First-principles data

At the DFT (LDA) level, 1T-TaS2 shows an elastic constant C13 of 21.51 GPa, an elastic constant C33 of 84.10 GPa, an elastic constant C44 of 32.80 GPa and a Poisson's ratio (Hill average) of 0.195.
According to DFT (LDA), tetragonal Fe2Co2Mn (I4mm) has a formation energy of 0.0 eV/atom.
At the DFT-PBEsol level, hexagonal Li3Bi (P6_3/mmc) shows a volume of 19 Å³/atom.
According to LDA (VWN), orthorhombic GeSe has a calculated band gap of 0.6 eV. Measurements on GeSe (Pnma) find a band gap of 1.16 eV (orthorhombic).